DFT results

| Formula | Space group | Case | Theory | Remark | Result |
|---|---|---|---|---|---|
| hcp In | P63/mmc | started as Cmcm | sX-LDA | - | electronic density of states near the Fermi level (within about 0.2 eV) 0.432 states/eV per atom; ⟨vF⟩ 14.14 10⁵ m/s |
| AgMn2GaTe4 | I-42m | on the lattice of AgZn2GaTe4 | DFT-PBEsol | - | electronic density of states near the Fermi level (within about 0.2 eV) 0.243 states/eV per atom; spin polarization around the Fermi energy -16.90 %; highest spin moment of any atom 4.220 μB |
| MgY3O | Pm-3m | - | rev-vdW-DF2 | - | electronic density of states near the Fermi level (within about 0.2 eV) 0.611 states/eV per atom |
| Ir3Li | P4/mmm | on the lattice of Ir3Zn | MN12-SX | doubtful | electronic density of states near the Fermi level (within about 0.2 eV) 0.537 states/eV per atom |
| Y4LaAl5 | P4/mmm | on the lattice of Y4ScAl5 | DFT (LDA) | - | electronic density of states near the Fermi level (within about 0.2 eV) 0.322 states/eV per atom |
| Ti2NSb | R3m | - | DFT-r2SCAN | - | electronic density of states near the Fermi level (within about 0.2 eV) 0.488 states/eV per atom; ⟨vF⟩ 4.594 10⁵ m/s; free-carrier plasma energy averaged over all directions 4.672 eV; basal-plane Drude plasma energy ħω_p 4.902 eV; ωp ∥ c 4.176 eV; ρ0λ averaged over transport directions 12.16 10⁻¹⁶ Ω m² |
| SnPbGe2 | P-4m2 | - | DFT (LDA) | - | electronic density of states near the Fermi level (within about 0.2 eV) 0.109 states/eV per atom |
| ZrTaC | R3m | on the lattice of TiTaC | DFT-HSE06 | - | electronic density of states near the Fermi level (within about 0.2 eV) 0.479 states/eV per atom; ⟨vF⟩ 5.288 10⁵ m/s |
| Pt2AuHg3 | P4/mmm | at 3 GPa | r2SCAN+SOC | - | electronic density of states near the Fermi level (within about 0.2 eV) 0.302 states/eV per atom |
| Ti3Ag | Pm-3n | - | DFT (LDA) | - | electronic density of states near the Fermi level (within about 0.2 eV) 1.287 states/eV per atom |
| YMo5 | P4/mmm | - | vdW-DF-cx | - | electronic density of states near the Fermi level (within about 0.2 eV) 0.786 states/eV per atom |
| Ta3Ir5 | Amm2 | - | OFR2 | - | electronic density of states near the Fermi level (within about 0.2 eV) 0.555 states/eV per atom |
| La3Sb2Te | P-3m1 | on the lattice of Y3Sb2Te | DFT-HSE06 | - | electronic density of states near the Fermi level (within about 0.2 eV) 0.270 states/eV per atom |
| RuB2 | Pmmn | +1% biaxial strain in the (010) plane, other dimensions held | HSE12 | - | electronic density of states near the Fermi level (within about 0.2 eV) 0.106 states/eV per atom |
| YRh2Zn3 | P6/mmm | - | SOGGA | - | electronic density of states near the Fermi level (within about 0.2 eV) 0.596 states/eV per atom |
| SrMgZnGa2 | I-4m2 | at 4 GPa | WC | - | electronic density of states near the Fermi level (within about 0.2 eV) 0.411 states/eV per atom |
| PtNiGe2Si2 | R-3m | - | HISS | - | electronic density of states near the Fermi level (within about 0.2 eV) 0.243 states/eV per atom |
| Mg3TaPd4 | P4/mmm | - | DFT-HSE06 | - | electronic density of states near the Fermi level (within about 0.2 eV) 0.361 states/eV per atom |
| MgSn2 | C2/m | - | DFT-HSE06 | doubtful: the k-mesh, or the interpolation on it, may be too coarse | electronic density of states near the Fermi level (within about 0.2 eV) 0.412 states/eV per atom; ⟨vF⟩ 12.39 10⁵ m/s |
| HfZr3CN2 | Imm2 | on the lattice of HfNb3CN2 | HSE03+SOC | - | electronic density of states near the Fermi level (within about 0.2 eV) 0.531 states/eV per atom |
| HfNbN2 | Pmm2 | - | r2SCAN+SOC | - | electronic density of states near the Fermi level (within about 0.2 eV) 0.535 states/eV per atom; ⟨vF⟩ 3.306 10⁵ m/s |
| ordered SrMg0.5Zn0.5 | P4mm | - | rVV10 | doubtful: it relaxed to a cell whose proportions differ from the given one's by over 8% | electronic density of states near the Fermi level (within about 0.2 eV) 0.772 states/eV per atom; ⟨vF⟩ 4.071 10⁵ m/s |
| Pd3In | Pm-3m | - | r2SCAN+SOC | - | electronic density of states near the Fermi level (within about 0.2 eV) 0.740 states/eV per atom; ⟨vF⟩ 3.704 10⁵ m/s |
| Pd2AuCu3 | P4/mmm | - | DFT (LDA) | - | electronic density of states near the Fermi level (within about 0.2 eV) 0.268 states/eV per atom |
| Zr2InMg | P4/mmm | - | r2SCAN+SOC | - | electronic density of states near the Fermi level (within about 0.2 eV) 0.840 states/eV per atom; ⟨vF⟩ 3.418 10⁵ m/s |
| La3AlO | Pm-3m | +2.25% shear strain between [110] and [001] | r2SCAN+D3(BJ) | - | electronic density of states near the Fermi level (within about 0.2 eV) 0.584 states/eV per atom; strain-induced change in total energy 1.393 meV per atom; shear stress 0.815 GPa |
| PdAuAgIn | I-4m2 | - | DFT-PBEsol | - | electronic density of states near the Fermi level (within about 0.2 eV) 0.382 states/eV per atom; ⟨vF⟩ 9.016 10⁵ m/s; polycrystalline shear modulus in the Voigt-Reuss-Hill approximation 31.11 GPa; polycrystalline Young's modulus (Hill) 87.01 GPa; C11 166.6 GPa; C12 122.7 GPa |
| MoRuNiAl | F-43m | - | r2SCAN+rVV10 | - | electronic density of states near the Fermi level (within about 0.2 eV) 0.962 states/eV per atom; ⟨vF⟩ 2.256 10⁵ m/s; spin polarization around the Fermi energy -61.47 %; highest spin moment of any atom 0.641 μB |
| InB4P3As2 | I-4m2 | - | DFT-PBEsol | - | electronic density of states near the Fermi level (within about 0.2 eV) 0.269 states/eV per atom |
| NbCoNiAl | F-43m | at 1.5 GPa | DFT-r2SCAN | - | electronic density of states near the Fermi level (within about 0.2 eV) 0.680 states/eV per atom; ⟨vF⟩ 2.941 10⁵ m/s; spin polarization around the Fermi energy -52.49 %; highest spin moment of any atom 1.429 μB |
| NiRhF6 | R-3 | -2.4% biaxial strain in the (0001) plane | PBEsol+SOC | - | electronic density of states near the Fermi level (within about 0.2 eV) 0.781 states/eV per atom; highest spin moment of any atom 1.673 μB; largest orbital moment magnitude on any atom 0.138 μB |
| Ti3Se2Te4 | P-3m1 | - | rVV10 | - | electronic density of states near the Fermi level (within about 0.2 eV) 0.506 states/eV per atom; polycrystalline shear modulus in the Voigt-Reuss-Hill approximation 20.73 GPa; polycrystalline Young's modulus (Hill) 52.11 GPa; C11 85.07 GPa; C12 23.24 GPa; C13 18.77 GPa |